Compound, Symmetry, System, Functional, Remark, Result
"rutile GeO2:Zr (P42/mnm) with Zr_Ge on 6.25% of Ge sites, 2.2×10²¹ cm⁻³", -, "periodic dopants in the neutral charge state, lattice vectors of the r2SCAN-relaxed undoped host, spin-orbit effects omitted", TASK on r2SCAN geometries, not checked against measurements, number of free carriers per dopant atom in the host bands 0.00
single Al adatom at a close-packed step of Pt(100), -, -, transition-state theory on r2SCAN+rVV10, this method missed its lab check on barriers; the program warned about an electronic state, per-path rate constant for hopping along the foot of the step at 25 °C 0.30 s⁻¹; per-path rate constant for hopping along the foot of the step at 100 °C 140 s⁻¹; per-path rate constant for hopping along the foot of the step at 250 °C 170000 s⁻¹; per-path rate constant for hopping along the foot of the step at 400 °C 8.4e+06 s⁻¹
reaction Ti(N(CH3)2)2Cl2* → Ti(N(CH3)2)2Cl* + Cl* on Al-terminated Al3Ti(110) precovered with 8.6 C per nm², -, simulation cell of 1.4 nm² in the surface plane, RPBE//rev-vdW-DF2, "this method puts whole depositions too far uphill; the surface itself rearranges; the layer rearranges into a lower form than its reference; it may split as it lands; the layer rearranges into a higher form than its reference, and a lower one may exist; an adsorbed state may be short-lived; the layer has a lower arrangement that the search missed; may include a further rebuilding of the surface", reaction energy for separately adsorbed reactants and products -0.91 eV
single Cl atom inserted into amorphous W2C, -, "in one cell, at the highest saddle of the easiest endless path, with nearby atoms W 2.28, W 2.35, W 2.35, W 2.40, C 2.41, C 2.48, W 2.88 Å away, without zero-point energy", r2SCAN, "not checked against measurements; a site's energy may be too low, if the glass itself settled; a most stable site has a host atom moved to another place, and a lower one may have been missed; for H in metallic glasses such barriers are mostly above the measured ones; a learned potential made the glass", E_a for diffusion 3.82 eV
ordered Hf0.5Zr0.5O2, Pc, "complex of an O monovacancy and a Sc substitutional on Hf, polar orthorhombic phase, Hf and Zr in alternate (001) planes, charge 0, spin 1/2, on the O site with 2 Hf and 1 Zr at a mean 2.11 Å, about C1 symmetry, nucleus: Hf with 6 O at 2.02 to 2.22 Å, 3.61 Å from the atom with the most spin", PBEsol on HSE06 geometries, the isotropic part lacks core polarization, ¹⁷⁷Hf Fermi contact hyperfine interaction 62.5 MHz; ¹⁷⁷Hf dipolar HFC A_dip (A∥ = A_iso + 2A_dip) 8.13 MHz
GaN with SiO2 films on its polar faces, -, Ga atom (bonded to 3 N at 1.87 to 1.89 Å; 3.2 Å from the defect's centre; 1.1 Å into the GaN from the interface at the Ga face (0001) of GaN) at an O vacancy with added H (charge +1; 0.9 Å into the amorphous SiO2 from the interface at the Ga face (0001) of GaN) in a stack, r2SCAN ΔSCF on HSE06 geometries, atoms' shifts narrowly missed their lab check; one small model of the interface, Ga 2p core-level shift relative to the mean binding energy inside defect-free GaN 1.39 eV
a-InGaZnO (In:Ga:Zn = 4:1:1), -, "In atom (bonded to 5 O; to 6 O without the defect; 2.52 Å from the defect) at an O vacancy holding one H (charge +1; as H on metal; the missing O was bonded to 2 In, 1 Ga and 1 Zn; nearest metals Ga at 1.6 Å, Zn at 2.1 Å, In at 2.4 Å, In at 2.5 Å and Ga at 3.2 Å)", r2SCAN, "not checked against measurements; a learned potential made the glass; without the cell's charged background, about 0.2 eV higher per unit of positive charge; with the core hole its sign may differ", initial-state indium 1s core-electron binding energy minus its mean value in the film without defects 0.48 eV; initial-state In 1s core-level binding energy shift relative to the same atom in the defect-free structure 0.42 eV
"SiO2(101) (α-cristobalite, 4.9 single silanols/nm²)", -, "band of the antisymmetric Hf-Cl stretch of Cl bonded to Hf (one mode per cell) at the reacting site before the step O-HfCl3* + iPrOH → O-HfCl2(OiPr)* + HCl (earlier: HfCl4 binds at O-H and loses Cl as HCl), lateral cell size 1.6 nm²", rev-vdW-DF2, -, average bond length for the stretching mode 2.373 angstrom
clean Al(111) surface, -, "band of the twist of CH2 bonded to C and Ru (mixed with the rock of CH2 bonded to C and Ru; the lower in wavenumber of 2 such; one mode per cell) at the reacting site after the step Ru(dmbd)(CO)3 → Ru(dmbd)(CO)2* + CO* (dmbd = 2,3-dimethylbutadiene), lateral cell size 1.1 nm²", r2SCAN+rVV10, the product may have lower forms, participation of the named motion in the band 48 %
rutile TiO2, P42/mnm, "Hg on Ti's site, net spin 1 μB at charge +1 and 0 μB at charge 0", HSE06, one charge is never the lowest (negative U); depends on the cell's size, (0/+1) charge transition level above the VBM 0.88 eV; (0/+1) charge transition level below the CBM 2.54 eV
a-InGaZnO (In:Ga:Zn = 1:2:1), -, "O atom (bonded to 3 Ga at 1.81 to 2.01 Å), melt-quench model no. 5, without defects", r2SCAN, such values missed their lab check; a learned potential made the glass, C_Q (e²qQ/h) of ¹⁷O 5.37 MHz; EFG asymmetry parameter η 0.84
GaSb (space group F-43m) doped with 5.5×10²⁰ cm⁻³ Sn occupying 3.12% of the Ga sublattice, -, "periodic doping with neutral atoms, cell held at the pristine r2SCAN+rVV10 size and shape", r2SCAN, "not checked against measurements; rough, as the carriers share unlike valleys", calculated lattice-strain component of ΔE_g upon doping -0.086 eV
third intermediate in the aqueous cleavage of the Si-O bond of Si(NH2)2(OH)-OSiH3 (a cluster model of silicon oxynitride) by H3PO4 with H3O⁺, -, "3 further explicit waters, etchant at 1 mol/L, its parts already together, associative path; at this point: adduct", B3LYP-D4/C-PCM, -, interatomic distance r(Si-O) for the bond to the departing group 1.619 angstrom
a-InGaZnO (In:Ga:Zn = 2:1:3), -, "O atom (bonded to 1 In and 3 Zn; 3.80 Å from the defect) at an O vacancy holding two H (charge +2; as one H on metal and a hydroxyl; the missing O was bonded to 4 In; nearest metals In at 2.2 Å, In at 2.2 Å, In at 2.5 Å, Zn at 3.0 Å and In at 3.1 Å)", r2SCAN, "not checked against measurements; a learned potential made the glass; includes a lasting rearrangement of the glass; without the cell's charged background, about 0.2 eV higher per unit of positive charge; with the core hole its sign may differ", initial-state oxygen 1s core-electron binding energy minus its mean value in the film without defects 0.06 eV; initial-state O 1s core-level binding energy shift relative to the same atom in the defect-free structure 0.10 eV
gaseous Mo(PF3), -, name: (trifluorophosphine)molybdenum, G0W0@ωB97X-D3(BJ)//ωB97X-D3(BJ), not checked against measurements; a ground state's spin is unsure, "BE of occupied level 1 (levels counted from the highest, degeneracies grouped) 6.4 eV; BE of occupied level 2 (levels counted from the highest, degeneracies grouped) 7.4 eV; BE of occupied level 3 (levels counted from the highest, degeneracies grouped) 7.9 eV; BE of occupied level 4 (levels counted from the highest, degeneracies grouped) 8.0 eV; BE of occupied level 5 (levels counted from the highest, degeneracies grouped) 8.6 eV; BE of occupied level 6 (levels counted from the highest, degeneracies grouped) 12.2 eV"
diamond-cubic Ge, -, "complex of a substitutional S atom and a substitutional Al atom, total spin moment of 0 μB in the +1 charge state and 1 μB in the 0 charge state", DD-r2SCAN + one-dimensional multiphonon theory with HSE06 coupling, "depends on the cell's size; other routes probably dominate; such values missed their lab check badly, and real capture can be far faster", σ_p(T = 300 K) for direct multiphonon capture of a hole at a defect of charge 0 1.6e-24 cm²